| Formula | Space group | Case | Functional | Remark | Result |
|---|---|---|---|---|---|
| a-GaZnO (Ga:Zn = 1:5) | - | Zn atom (bonded to 4 O; 3.99 Å from the defect) at an O vacancy (charge +2; the missing O was bonded to 1 Ga and 3 Zn; nearest metals Zn at 2.3 Å, Zn at 2.4 Å, Zn at 2.5 Å, Ga at 3.1 Å and Zn at 3.4 Å) | HSE06 on r²SCAN geometries | such values missed their lab check; a learned potential made the glass; includes a lasting rearrangement of the glass | ⁶⁷Zn C_Q -16.1 MHz |
| interstitial oxygen close to the interface between Al2O3 and GaN(0001) | - | 2.2 Å into the GaN from interface 1, the Ga face, (0001), of GaN against Al2O3, bonded to 4 Ga at charge +2, bonded to 3 Ga at charge -2 | HSE06 hybrid DFT | one site in one model | total spin magnetic moment (q = -1) 1 μ_B; d(O–Ga), shortest bond of the O atom, q = -1 1.796 Å; IAO partial charge on O (charge state -1) -0.76 e; highest Hirshfeld atomic spin density, on N, q = -1 0.68 μ_B |
| decomposition of adsorbed HCOOH to adsorbed HCO and adsorbed OH on Ir(111) with 7.8 preadsorbed Cl atoms per nm² | - | supercell area of 1.03 nm² | harmonic transition-state theory on optB88-vdW//rev-vdW-DF2 | the same calculation in rev-vdW-DF2 missed its lab check on clean surfaces' barriers; the layer rearranges into a higher form than its reference, and a lower one may exist; the search may have missed a lower arrangement of the layer | log10 of the forward rate constant in s⁻¹ at 200 °C -0.7; log10 of the forward rate constant in s⁻¹ at 300 °C 1.2; log10 of the forward rate constant in s⁻¹ at 400 °C 2.5; lg(k_rev/s⁻¹) at 300 °C, site-normalised, unit coverages 7.5; decadic logarithm of the reactive sticking coefficient at 300 °C in the absence of blocking by the layer -11.5 |
| bare monoclinic HfO2(001) | - | F atom (bonded to W, and to Hf of the surface; F-W 1.96 Å, F-surface Hf 2.36 Å) of intact adsorbed WF6, coverage 0.95 per nm² | r²SCAN ΔSCF on r²SCAN+rVV10 geometries | its lab check passed, but had no case like this; the surface is metastable, as it has a lower form; at best metastable, as a reacted form is lower; a bond of the surface opens | F 1s core ionization energy (relative to the vacuum level of the surface with no adsorbate, calibrated using one experimental peak) 691.72 eV |
| shorted capacitor of polar (Pca21) ZrO2 (001) on Ti-ended TiN(111) and under Mo(110) | - | 8 cation planes thick, rock-salt TiN and bcc Mo strained to fit the film, abrupt single-domain model, polarization counted from cubic fluorite | LDA on r²SCAN+rVV10 geometries | not checked against measurements; a band edge is near the Fermi level in r2SCAN+rVV10, so carriers may spill into the film; electrons in the film probably pin an interface's barrier | change in mean electron barrier of both interfaces on polarization reversal (Pup − P_down) 0.33 eV |
| ZnTe (F-43m) with As on 6.25% of the Te sites (1.1×10²¹ cm⁻³) | - | periodic array of neutral dopants, at the undoped r2SCAN+rVV10 lattice, no spin-orbit coupling | TASK on r²SCAN geometries | not checked against measurements | height of the L valley above the bottom of the conduction band in the pure host 0.263 eV; conduction valley shift (EL − Ec)_doped − (EL − Ec)_undoped 0.041 eV |
| As on Ga's site with added H near the interface of Al2O3 on cation-terminated In0.5Ga0.5As(001) | - | 0.6 Å deep in In0.5Ga0.5As, from interface 1 at its cation-terminated top (001) face bordering Al2O3 | HISS | one site in one model; a metastable level in HSE06; the passivant doesn't stay bonded at the defect; the same calculation in HSE06 missed its lab check | energy of the +3/+2 transition level relative to the valence-band edge of In0.5Ga0.5As 0.52 eV |
| 4H-CSi | - | magnesium dopant on a silicon site neighboring a magnesium dopant on a silicon site, one Si(h) and one Si(k) site, total magnetic moment 2 μB in charge state 0 and 3 μB in charge state -1, metastable configuration for charge 0 | DD-r²SCAN | may be a broken-symmetry spin state; the spin is unsure; such values missed their lab check | energy released on relaxing charge state 0 from the equilibrium geometry of charge state -1 to its own 0.29 eV; dimensionless Huang–Rhys coupling constant S for the defect relaxing in charge state 0 from its charge -1 geometry 4.3; effective phonon frequency ħΩ for charge state 0 in the 0/-1 configuration coordinate diagram 56 meV; energy released on relaxing charge state -1 from the equilibrium geometry of charge state 0 to its own 0.32 eV; dimensionless Huang–Rhys coupling constant S for the defect relaxing in charge state -1 from its charge 0 geometry 4.7; effective phonon frequency ħΩ for charge state -1 in the 0/-1 configuration coordinate diagram 60 meV |
| gas-phase ligand exchange MoO2(acac)2 + BH3 → MoH(O)2(acac) + BH2OC(CH3)(CHC(CH3)(O)) | - | acac: acetylacetonate | r²SCAN-D4//ωB97X-D3(BJ) | not checked against measurements | heat of reaction ΔH at 298 K -50.9 kJ mol⁻¹ |
| molybdenum (100) (clean starting surface, added nitrogen coverage 5.1 nm⁻²) | - | recoil ejection of Mo from the surface, outward kick perpendicular to the surface on the Mo atom (9 Mo-Mo plus 2 Mo-N surface bonds, 0.44 Å below the top atom), 0.79 nm² supercell at 0 K, one trajectory after 7.589 eV recoil | r²SCAN molecular dynamics | - | perpendicular kinetic energy E⊥ of Mo at 188.15 fs 0.34 eV; perpendicular kinetic energy E⊥ of Mo at 261.13 fs 0.17 eV |
| CMo | P-6m2 | zirconium dopant on a molybdenum site, chemical potentials bounded by the elemental phases or spontaneous vacancy formation, competing compounds not considered | r2SCAN meta-GGA | not checked against measurements | heat of solution of bulk zirconium at the Mo-rich limit 0.76 eV; heat of solution of bulk zirconium at the C-rich limit 0.33 eV |
| amorphous SiO2 with 4.1 OH per nm² | - | etch step (*O)SiCl3 + Cl2(g) → *OCl + SiCl4(g) (Cl2 breaking the last Si-O back bond; once the site has reacted with 2 HCl), at the Si that starts bonded to O at 1.61, Cl at 2.01, Cl at 2.03 and Cl at 2.04 Å, whose 1.61 Å bond breaks, 1.45 nm² cell | r²SCAN+rVV10 | one patch of a glass that a learned potential made; one site of one small amorphous model; the surface is metastable, as it has a lower form | E_HOMO (slab, before reaction, vs. vacuum) -8.06 eV; pre-reaction lowest unoccupied energy level of the slab with respect to vacuum -1.65 eV |
| amorphous In-Ga-Zn-O (In:Ga:Zn = 3:2:1) | - | O atom (of a hydroxyl; neighbours Ga at 2.05 Å (which has 6 O), In at 2.26 Å (5 O), In at 2.54 Å (5 O); H at 0.984 Å; 0.98 Å from the defect) at interstitial H (charge +1; as a hydroxyl; nearest metals Ga at 2.4 Å, In at 2.6 Å, Zn at 2.6 Å, Ga at 2.8 Å and In at 3.1 Å), spectrum broadened by 1 eV, photon energies calibrated using the experimental ZnO peak | r²SCAN with half a core hole | such values missed their lab check; a learned potential made the glass | O K-edge absorption onset at a cross section of 0.25 Mb 532.86 eV; E_centroid (O K-edge XAS, 528–548 eV) 539.72 eV; E_peak of the O K-edge absorption (single peak) 541.0 eV |
| Ti | P6_3/mmc | sulfur in an interstitial position, energetically preferred site, S with 6 neighboring Ti, referenced to S2 gas | r2SCAN meta-GGA | not checked against measurements | solution energy without ZPE correction -2.67 eV; heat of solution with zero-point correction -2.62 eV |
| the aqueous cleavage of the Si-Si bond of SiF3-Si(GeH3)3 (a cluster model of SiGe) by water | - | 3 further explicit waters, in pure water, associative path | ωB97M-V/SMD//B3LYP-D4 | this method missed its lab check | electronic energy of the product complex relative to the isolated reactants -127.6 kJ mol⁻¹ |
| an O vacancy with 2 N in place of 2 O beside it near the interface of Al2O3 on Al0.25Ga0.75N(0001) | - | 0.8 Å into the amorphous Al2O3 from interface 1, the Ga face, (0001), of Al0.25Ga0.75N against Al2O3 | HSE06 hybrid DFT | one site in one model | total spin magnetic moment (q = +2) 0.00 μ_B |
| HfZrO4 | Pc | Al on Zr's site next to a vacancy of O, polar orthorhombic phase, Hf and Zr in alternate (001) planes, charge 0, spin 1/2, on the O site with 2 Hf and 2 Zr at a mean 2.19 Å, about C1 symmetry, nucleus: O with 2 Hf at 2.04 to 2.17 Å and 1 Zr at 2.11 Å, 3.5 Å from the atom with the most spin | r²SCAN on HSE06 geometries | - | e²qQ/h for ¹⁷O 1.61 MHz; net spin within the atom's Voronoi cell 0.025 electrons |
| a regular Si-O bond near the interface of SiO2 on the polar faces of 4H-SiC | - | 1.7 Å into the amorphous SiO2 from interface 1, the Si face, (0001), of 4H-SiC against SiO2, total charge 0, reaction: among the atoms of Si-O + HF, a step that breaks F-H and forms Si-F and O-H | HISS | one path at one site in one model; not checked against measurements | initial-state energy on the reaction path, measured from the bare neutral site and isolated HF 0.52 eV; EFS − E(site⁰) − E(HF, gas) 1.53 eV |
| added Rh atom in a-Ta2O5 | - | charge state +2, averaged over cells | r²SCAN+rVV10 on r²SCAN geometries | not checked against measurements; a learned potential made the glass | ΔE‡ for 10 Å migration from the lowest-energy site 1.76 eV |
| adlayer of tmeda on Al-terminated Ni2Al3(10-11) | - | 1.93 nm² cell, tmeda: tetramethylethylenediamine | rev-vdW-DF2 | - | work function of the adsorbate-covered surface at 2.1 per nm² 2.05 eV; average Bader charge per adsorbate at a coverage of 2.1 nm⁻² -0.25 e |
| monoclinic ZrO2 | P21/c | Si on Zr's site next to Y on Zr's site, charge 0, spin 1/2, about C1 symmetry, nucleus: Zr with 7 O at 2.05 to 2.27 Å, 2.27 Å from the atom with the most spin | HSE06 hybrid DFT | a lower, rearranged state exists; the isotropic part is numerically unsure by about 3 MHz; the isotropic part lacks core polarization | isotropic component of the ⁹¹Zr hyperfine tensor 6.18 MHz |
| amorphous In-Ga-Zn-O (In:Ga:Zn = 1:4:1) | - | Ga atom (bonded to 4 O at 1.81 to 1.85 Å), undefected host, quenched structure no. 8 | LAK on r²SCAN geometries | such values missed their lab check; a learned potential made the glass | ⁷¹Ga C_Q 14.0 MHz |
| interstitial O near SiO2 on Si-strained Si0.5Ge0.5(001) | - | 0.9 Å into the Si0.5Ge0.5 from interface 2, bonded to 2 Si at charge 0, bonded to 2 Si at charge -2, Fermi level at the VBM of Si0.5Ge0.5, against O2 molecules | HISS | one site in one model; its depth differs with its charge; not checked against measurements | formation energy of the defect with charge q = -2 1.33 eV |
| a-InGaO (In:Ga = 2:1) | - | O atom (bonded to 4 In; to 3 In and 1 Ga without the defect; 1.98 Å from the defect) at an O vacancy holding one H (charge +1; as H on metal; the missing O was bonded to 4 In; nearest metals In at 2.0 Å, In at 2.3 Å, In at 2.4 Å, In at 2.5 Å and In at 3.3 Å) | r2SCAN meta-GGA | such values missed their lab check; a learned potential made the glass; includes a lasting rearrangement of the glass | nuclear quadrupole coupling constant C_Q of ¹⁷O 3.08 MHz; electric field gradient asymmetry parameter 0.61 |